Simulation summary

We ran LAK on r2SCAN geometries on an O atom (bonded to 1 In and 3 Zn; 3.29 Å from the defect) at an O vacancy (charge 0; the missing O was bonded to 3 In and 1 Zn; nearest metals In at 1.2 Å, Zn at 2.1 Å, In at 2.3 Å, In at 3.1 Å and In at 3.2 Å) in In-Zn-O in the amorphous phase (In:Zn at. ratio 1:2) (remark: such values missed their lab check; a learned potential made the glass; the structure isn't a minimum in HSE06) and found that its ¹⁷O quadrupole coupling C_Q (eQV_zz/h) is 1.10 MHz.

We ran LAK on r2SCAN geometries on a Zn atom (bonded to 4 O at 1.90 to 2.04 Å) (the higher in coupling of 2 such) in amorphous In-Ga-Zn oxide (In:Ga:Zn = 5:1:6) (defect-free, quenched sample 4) (remark: such values missed their lab check; a learned potential made the glass) and found that its nuclear quadrupole coupling constant C_Q of ⁶⁷Zn is 23.5 MHz.

When the reaction AlH(CH3)2* → Al(CH3)2* + H* on Al-terminated θ-CuAl2(001) is calculated with harmonic transition-state theory on optB88-vdW//rev-vdW-DF2 (remark: the same calculation in rev-vdW-DF2 missed its lab check on barriers), the 200 °C forward rate constant, log10(k/s⁻¹) is 7.5, the 300 °C forward rate constant, log10(k/s⁻¹) is 8.4, the 400 °C forward rate constant, log10(k/s⁻¹) is 9.1, the log₁₀(k_−1/s⁻¹), reverse step, per site with θ = 1 for each reacting adsorbate, T = 300 °C is 13.1 and the log10 of the reaction probability per gas-surface collision at 300 °C is 0.0.

When the Zn–vacancy pair moving on the Ga sublattice in β-gallia in No. 12 (path: the lowest for long-range travel along one line, charge -4) is calculated with PBEsol (remark: the pair may not be bound; a rival form or path lies close; not checked against measurements), the migration volume (positive if pressure raises the barrier) is 0.4 Å3, the strain derivative of the migration barrier for biaxial strain in the (001) plane (tensile positive) is 52 meV/% and the strain derivative of the migration barrier for uniaxial stress along [100] (tensile strain positive) is 98 meV/%.

We ran PW6B95-D3(BJ)//ωB97X-D3(BJ) (ωB97X-V for some structures) on the gas-phase reaction Ru(chd)(CO)2 + Si(OH)2(OSiH3)2 → RuH(OSi(OH)(OSiH3)2)(chd)(CO)2 (second reactant: a molecular model of a geminal silanol; surface modeled: silica; chd: 1,3-cyclohexadiene) (remark: not checked against measurements; the new group bends back onto the metal, which a surface may not allow) and found that its ΔHr(T = 298 K) is -32.6 kJ/mol.

We ran PBEsol on a perovskite cell of 8 SrTiO3 units with 5 of its titanium atoms replaced by tin (one special quasirandom structure, stress-free, space group P1, pseudo-cubic axes ordered a ≤ b ≤ c) (remark: not checked against measurements) and found that its a-axis length is 3.981 Å, its b-axis length is 3.990 Å, its lattice parameter c is 3.994 Å, its volume per formula unit is 63.43 Å3, its average inter-octahedral bond angle at the shared anions is 161.1 deg and its maximum angular distortion of the unit cell from 90° is 0.1 deg.

When a wurtzite AlN(0001) film sandwiched between Ta-terminated TaC(111) electrodes under short-circuit conditions (sharp-interface monodomain model, 8 cation planes, TaC (NaCl prototype, Fm-3m) strained to the film's in-plane cell) is calculated with PBEsol with a finer k-mesh on r2SCAN+rVV10 geometries (remark: the same calculation in r2SCAN+rVV10 missed its lab check; includes any change in the interface's bonding), the switching-induced shift of the electron injection barrier (P away from minus toward the electrode) is 0.78 eV.

When the reaction Si-N + NH3 → Si-NH2 + H-N of one molecule with one Si-N bond in hydrogenated amorphous silicon carbonitride (a-SiCN:H, 21 at.% H, Si46N32C26H28 cell) (single representative site, d(Si–N) = 1.86 Å, attacked Si coordination: 2 N + 2 C, leaving N coordination: 3 Si, ∠Si–N–Si = 117° and 128° to the breaking bond) is calculated with transition-state theory on r2SCAN+rVV10 (remark: not checked against measurements; the glass is a bond-switching model; other bonds change too; this glass's gap and easiest reactions may be those of defects; may be several orders of magnitude too high; a higher saddle may lie on the way; no tunnelling or back reaction), the intrinsic rate constant at 25 °C with the molecule in place at the bond (log10 of the value in s⁻¹) is -41.4.